Simulation summary

With PBEsol+D3, we obtain for K2CaCd2Te4 [C2/m] a mh* (harmonic average over directions) of 0.528 m₀. With HSE12, we obtain for In3Ga3Sb2As2P2 [Cm] a mh* (harmonic average over directions) of 0.163 m₀ and an alloy formation enthalpy from the Cm parent compounds In3Ga3Sb2P4 and In3Ga3Sb2As4 of -2.532 meV/atom. With DFT (PBEsol), we obtain for Mg2CdZnO4 [P-4m2] (remark: doubtful) a mh* (harmonic average over directions) of 0.708 m₀. Calculations on SrSnS2 [Cm] with DFT (PBEsol) (remark: doubtful: the gap is so narrow that the bands may be inverted) yield a mh* (harmonic average over directions) of 0.100 m₀. With r2SCAN meta-GGA, we obtain for CsNa2BiBr6 [R3] a mh* (harmonic average over directions) of 2.828 m₀. Calculations on Ga3Al2BP6 [P3m1] with DFT (PBEsol) yield a mh* (harmonic average over directions) of 0.274 m₀, a G_Hill of 52.82 GPa, a Young's modulus E in the Hill approximation of 133.0 GPa, a single-crystal elastic constant C11 of 163.4 GPa and a single-crystal elastic constant C12 of 56.90 GPa. With EV93, we obtain for InGa2Al3Sb6 [P3m1] a mh* (harmonic average over directions) of 0.147 m₀. With DFT (PBEsol), we obtain for K2MgZn2Se4 [C2/m] (remark: doubtful) a mh* (harmonic average over directions) of 0.933 m₀. With r2SCAN meta-GGA, we obtain for Ga3In2As4Sb [Cm] a mh* (harmonic average over directions) of 0.056 m₀. With TASK, we obtain for ZnCd4S2Se3 [Imm2] a mh* (harmonic average over directions) of 0.397 m₀. Calculations on MgCd3Hg2Te6 [P3m1] with mTASK yield a mh* (harmonic average over directions) of 0.213 m₀. With mBJ, we obtain for NaPbIrH6 [P3m1] (remark: doubtful) a mh* (harmonic average over directions) of 2.215 m₀. Calculations on Sr2PdO4 [Cmmm] with r2SCAN meta-GGA (remark: doubtful) yield a mh* (harmonic average over directions) of 1.619 m₀. Calculations on Hf2ZrSSe5 [P3m1] with r2SCAN+D3(BJ) yield a mh* (harmonic average over directions) of 0.287 m₀. With WC, we obtain for GaAl3As3Sb [Cm] a mh* (harmonic average over directions) of 0.172 m₀. Calculations on In4C2SSe [I-4] with DFT (PBEsol) yield a mh* (harmonic average over directions) of 0.127 m₀, a G_Hill of 36.29 GPa, a Young's modulus E in the Hill approximation of 94.90 GPa, a single-crystal elastic constant C11 of 116.0 GPa and a single-crystal elastic constant C12 of 65.65 GPa. With DFT (PBEsol), we obtain for Ca2GeSe3 [P-3m1] a mh* (harmonic average over directions) of 0.630 m₀, a G_Hill of 35.75 GPa, a Young's modulus E in the Hill approximation of 88.37 GPa, a single-crystal elastic constant C11 of 99.17 GPa and a single-crystal elastic constant C12 of 26.65 GPa. With r2SCAN+D3(BJ), we obtain for RbH2I [Pmmn] a mh* (harmonic average over directions) of 1.523 m₀. With r2SCAN+D4, we obtain for Na2CdBr4 [Cmmm] (remark: doubtful) a mh* (harmonic average over directions) of 2.138 m₀. Calculations on B3N2P [R32] with rev-vdW-DF2 yield a mh* (harmonic average over directions) of 0.884 m₀, a G_Hill of 40.59 GPa, a Young's modulus E in the Hill approximation of 98.76 GPa, a single-crystal elastic constant C11 of 349.5 GPa and a single-crystal elastic constant C12 of 31.47 GPa. With r2SCAN+rVV10, we obtain for CsKSb2O4 [C2] a mh* (harmonic average over directions) of 3.322 m₀. With HSE06+D3(BJ), we obtain for ZnSiSe3 [R-3] a mh* (harmonic average over directions) of 0.529 m₀. With TASK, we obtain for NaLiBe2As2 [P-3m1] a mh* (harmonic average over directions) of 0.359 m₀. With DFT-LDA, we obtain for Li3TlI4 [Cmmm] a mh* (harmonic average over directions) of 0.624 m₀ and a maximum zone-centre phonon frequency ω_max of the modelled cell of 259.6 1/cm. With TASK, we obtain for Cd2Hg2Se3Te [P3m1] a mh* (harmonic average over directions) of 0.175 m₀. Calculations on CsAlC2O6 [R-3] with DFT (PBEsol) (remark: doubtful) yield a mh* (harmonic average over directions) of 3.929 m₀. With rVV10, we obtain for Sn3MgO4 [Amm2] a mh* (harmonic average over directions) of 0.978 m₀, a G_Hill of 20.22 GPa, a Young's modulus E in the Hill approximation of 50.59 GPa and a Hill-averaged Poisson ratio of 0.251. Calculations on Pb2Zn2SSe3 [Pm] with r2SCAN meta-GGA (remark: doubtful: it relaxed to a cell whose proportions differ from the given one's by over 8%) yield a mh* (harmonic average over directions) of 0.380 m₀. Calculations on SnPbInI7 [Cm] with DFT (PBEsol) (remark: doubtful: two programs disagree under PBEsol) yield a mh* (harmonic average over directions) of 1.608 m₀. Calculations on Na3AuO [Pm-3m] with PBEsol+D3(BJ) yield a mh* (harmonic average over directions) of 0.562 m₀. Calculations on CsNaAu2F8 [Imm2] with DFT (PBEsol) yield a mh* (harmonic average over directions) of 3.549 m₀. Calculations on CsGaTe2 [C2] with r2SCAN meta-GGA yield a mh* (harmonic average over directions) of 0.916 m₀.